monoclinic CaBiS2I in C2/m by r2SCAN+U, scaled to measurement → energy of Mn²⁺'s emission from r2SCAN+U 2.02 eV
tetragonal MgZnSnO4 in P4_122 by r2SCAN+U, scaled to measurement → energy of Mn²⁺'s emission from r2SCAN+U 2.53 eV
rhombohedral CaMgO2 (calcium magnesium oxide) in R-3m by r2SCAN+U, scaled to measurement → energy of Mn²⁺'s emission from r2SCAN+U 1.71 eV
pyroxene CaZnGe2O6 by r2SCAN+U, scaled to measurement → energy of Mn²⁺'s emission from r2SCAN+U 1.86 eV
tetragonal ZnSO4 (zinc sulfate) in I-4 by r2SCAN+U, scaled to measurement → energy of Mn²⁺'s emission from r2SCAN+U 2.35 eV
tetragonal BaSr2GaO4F in I4/mcm by r2SCAN+U, scaled to measurement → energy of Mn²⁺'s emission from r2SCAN+U 2.02 eV
orthorhombic CaZn2F6 in Pbcn, ion: Mn2+, site: Ca by r2SCAN+U, scaled to measurement → energy of Mn²⁺'s emission from r2SCAN+U 2.242 eV
rhombohedral ordered Mg0.5Cd0.5Br2 in R-3m, ion: Mn2+ by r2SCAN+U, scaled to measurement → energy of Mn²⁺'s emission from r2SCAN+U 1.877 eV
orthorhombic CaTi3O7 in Pnma by r2SCAN+U, scaled to measurement → energy of Mn²⁺'s emission from r2SCAN+U 1.93 eV
rhombohedral TlCaF3 in R3m by r2SCAN+U, scaled to measurement → energy of Mn²⁺'s emission from r2SCAN+U 2.14 eV
monoclinic MgZn2S3 in Cc by r2SCAN+U, scaled to measurement → energy of Mn²⁺'s emission from r2SCAN+U 2.23 eV
MgZrF6 in Fm-3m by r2SCAN+U, scaled to measurement → energy of Mn²⁺'s emission from r2SCAN+U 2.09 eV
scheelite-type SrZnF4 by r2SCAN+U, scaled to measurement → energy of Mn²⁺'s emission from r2SCAN+U 2.14 eV
orthorhombic BaMgF4 (barium magnesium fluoride) in Cmcm by r2SCAN+U, scaled to measurement → energy of Mn²⁺'s emission from r2SCAN+U 1.82 eV
MgSbO2Cl in P21/m by r2SCAN+U, scaled to measurement → energy of Mn²⁺'s emission from r2SCAN+U 1.87 eV
monoclinic Sr2Mg(BO3)2 in C2/m by r2SCAN+U, scaled to measurement → energy of Mn²⁺'s emission from r2SCAN+U 1.82 eV